We ran DFT (r2SCAN) on an O atom (bonded to 1 In, 1 Ga and 1 Zn; 3.55 Å from the defect) at interstitial H (charge -1; as H on metal; nearest metals In at 1.8 Å, In at 1.8 Å, Ga at 2.7 Å, Ga at 3.1 Å and In at 3.2 Å) in amorphous-phase InGaZnO4 (remark: not checked against measurements; a learned potential made the glass; usually not the lowest form at this charge; without the cell's charged background, about 0.2 eV higher per unit of positive charge; with the core hole its sign may differ) and found that its initial-state O 1s core-level shift (CLS) from the mean O binding energy in the defect-free film is -0.45 eV and its initial-state O 1s core-level binding energy shift relative to the same atom in the defect-free structure is -0.15 eV.